First-principles data

Ru2ZrLu (Fm-3m, no. 225)
functional: DFT (LDA)
density of states within about 0.4 eV of the Fermi energy: 0.483 states/eV per atom
energy relative to the composition-weighted average of LuRu and ZrRu in their Pm-3m forms: -38.07 meV per atom

Cr5W (Cmmm, no. 65)
functional: optB88-vdW
remark: doubtful: the run may have ended in a false, metastable or unconverged electronic or spin state
net magnetization: 0.00 μB per atom

B4PAs2Sb (R3m, no. 160), (11-20) plane strained biaxially by +1%, remaining dimensions unchanged
functional: DFT (PBEsol)
lowest q = 0 optical phonon frequency ν_opt (minus sign if imaginary): 89.64 cm-1

Y3AsTe2 (P-3m1, no. 164), (0001) plane strained biaxially by +1.5%, remaining dimensions unchanged
functional: TM
density of states within about 0.2 eV of the Fermi energy: 0.462 states/eV per atom
ΔE vs. the undeformed cell: 5.701 meV per atom
average in-plane stress (tensile positive): 2.204 GPa

RuTi2Hf2 (R-3m, no. 166)
functional: DFT (LDA)
remark: doubtful: it includes the strain energy of another functional's geometry
E_f: -0.34 eV atom⁻¹

Al3In5Sb8 (Cm, no. 8)
functional: DFT (r2SCAN)
cell volume per atom: 32.9 Å3/atom

OsO2 (P42/mnm, no. 136), under +1.8% shear between [110] and [001]
functional: r2SCAN-L
calculated band gap E_g: 0.00 eV

V2TiTaN4 (Pmm2, no. 25)
functional: DFT (r2SCAN)
volumetric mass density: 8.517 g/cm^3
avg. NN distance r_NN: 2.103 Å
cell parameter a: 2.835 Å
b: 5.427 Å
cell parameter along the c axis: 4.901 Å
mean Ti-site bond distance (CN = 6): 2.117 Å

InAl4NPAs3 (Cm, no. 8)
functional: AM05
directionally averaged hole effective mass (harmonic mean): 0.378 m₀

PdAg5 (P-62m, no. 189)
functional: DFT (r2SCAN)
E_f: -0.04 eV atom⁻¹

HgCdS2 (Pmc21, no. 26)
functional: hybrid DFT (HSE06)
calculated band gap E_g: 1.28 eV

Sn3Co2Mn (Cmmm, no. 65)
functional: SevenNet-l3i5 (machine-learned potential)
cell volume per atom: 17.8 Å3/atom

Rh10RuFe (C2/m, no. 12)
functional: DFT (r2SCAN)
remark: not the ground state
net magnetization: 0.35 μB per atom

La2Ge2Te (R-3m, no. 166)
functional: PET-OMat-S (machine-learned potential)
remark: without LO-TO splitting
highest Γ-point phonon frequency: 175 cm-1

Ga2LiCsS4 (I-4, no. 82)
functional: r2SCAN+D3(BJ)
average electron effective mass: 0.37 m₀

ZnCd3Se3Te (P3m1, no. 156)
functional: DFT (r2SCAN)
calculated band gap E_g: 1.01 eV

ZnLiZr2Sc8 (I4/mmm, no. 139)
functional: DFT (PBEsol)
bulk modulus B: 63 GPa

Pt2TaMg (Pmm2, no. 25)
functional: DFT (r2SCAN)
E_f: -0.76 eV atom⁻¹

BaRhZn2 (R-3m)
functional: r2SCAN+SOC
E_f: -0.37 eV atom⁻¹

Sn2Si2CGe3 (Amm2, no. 38)
functional: HSE12
remark: without LO-TO splitting
highest Γ-point phonon frequency: 556 cm-1

Pt2YSi2 (I4/mmm, no. 139)
functional: r2SCAN+rVV10
cell volume per atom: 17.0 Å3/atom

Sb2Te2Se (P21/m, no. 11)
functional: MS1
E_f: -0.07 eV atom⁻¹

AlBP2 (P3m1, no. 156), at 6 GPa
functional: DFT (r2SCAN)
remark: without LO-TO splitting
highest Γ-point phonon frequency: 730 cm-1

Be4SeO3 (P-43m, no. 215)
functional: rSCAN
cell volume per atom: 9.1 Å3/atom